Simulation summary

Within r²SCAN, the (331) surface of RhPtP (F-43m) is found to have a surface energy of 1.2 J/m2.
A (111) slab of Ru15WTi16 (Fm-3m, No. 225) was studied in r²SCAN, where its surface energy equals 3.0 J/m2.
A (023) slab of In6Pd7IrMgLi9 (P2, No. 3) was studied in r2SCAN+rVV10, where its surface energy equals 1.1 J/m2.
A (301) slab of Cu9SrSi4 (I4/mcm, No. 140) was studied in r²SCAN, where its surface energy equals 1.6 J/m2.
Within r²SCAN, a (10-1) slab of CeGe7O16 (C2, No. 5) is found to have a surface energy of 1.0 J/m2.
Within r²SCAN, the (105) surface of Ca3Cu2Al2O5S2 (I4/mmm) is found to have a surface energy of 1.0 J/m2.
Within r2SCAN+rVV10, a (100) slab of YSb3Te6 (P21/m, No. 11) is found to have a surface energy of 0.3 J/m2.
The (11-1) surface of Sr6Sn2O (P21/c) was studied in r²SCAN (remark: may be polar), where its surface energy equals 0.6 J/m2.
Within r²SCAN, the (01-12) surface of CaAl2C2 (P-3m1) is found to have a surface energy of 1.6 J/m2.
A (10-13) slab of SnMg2Te3 (P63/mmc, No. 194) was studied in r2SCAN+rVV10, where its surface energy equals 0.5 J/m2.
A (211) slab of Ba (Im-3m, No. 229) was studied in r²SCAN, where its surface energy equals 0.4 J/m2.
A (110) slab of half-Heusler RhHfAs was studied in r²SCAN, where its surface energy equals 1.9 J/m2.
Within r²SCAN, a (312) slab of Ga10Zn4Mo5Mg (I4/m, No. 87) is found to have a surface energy of 1.6 J/m2.
Within r²SCAN, the (011) surface of γ-Ca2SiO4 (Pnma) is found to have a surface energy of 1.2 J/m2.
The (001) surface of orthorhombic NaTaO3 (Pnma) was studied in r²SCAN (remark: may be polar), where its surface energy equals 1.8 J/m2.
A (10-10) slab of PbIn2P2 (P63/mmc, No. 194) was studied in r2SCAN+rVV10, where its surface energy equals 0.7 J/m2.
Within r²SCAN, a (110) slab of Heusler PbMnRh2 is found to have a surface energy of 1.2 J/m2.
Within r²SCAN, the (11-23) surface of AlRhO3 (R3c) (remark: may be polar) is found to have a surface energy of 2.0 J/m2.
Within r²SCAN, the (021) surface of SnIrBr5 (C2/m) is found to have a surface energy of 0.0 J/m2.
Within r²SCAN, a (001) slab of Ti2Cr2N5 (C2/m, No. 12) (remark: may be polar) is found to have a surface energy of 1.4 J/m2.
Within r²SCAN, a (100) slab of CdCa3O4 (I4/mmm, No. 139) is found to have a surface energy of 0.8 J/m2.
Within r²SCAN, the (111) surface of CrB-type ScSi (Cmcm) is found to have a surface energy of 1.3 J/m2.
A (201) slab of Ga5Ni8Fe2Nb (P4/mmm, No. 123) was studied in r²SCAN, where its surface energy equals 1.9 J/m2.
Within r2SCAN+rVV10, the (101) surface of AgSbTe2 (P4/mmm) is found to have a surface energy of 0.4 J/m2.
A (10-11) slab of Al3CuLa2 (P6/mmm, No. 191) was studied in r²SCAN, where its surface energy equals 1.1 J/m2.
A (100) slab of Cu2Ge3O8 (C2/m, No. 12) was studied in r2SCAN+U+rVV10, where its surface energy equals 0.9 J/m2.
Within r²SCAN, a (0001) slab of Sn2Pd2Ir2Hf4SbAs (R3m, No. 160) (remark: may be polar) is found to have a surface energy of 1.7 J/m2.
The (001) surface of Be2Sn3Se3S3Cl4 (P-1) was studied in r²SCAN, where its surface energy equals 0.0 J/m2.
Within r²SCAN, a (310) slab of Pa2BiK3O9 (Cmmm, No. 65) (remark: may be polar) is found to have a surface energy of 1.0 J/m2.
A (0001) slab of ScTlS2 (R-3m, No. 166) was studied in r2SCAN+rVV10 (remark: may be polar), where its surface energy equals 0.9 J/m2.
Within r²SCAN, a (001) slab of HfTh2Sc15Ca6O32 (Pm, No. 6) is found to have a surface energy of 1.1 J/m2.
A (100) slab of Os2RuTe6 (Pbca, No. 61) was studied in r2SCAN+rVV10, where its surface energy equals 1.3 J/m2.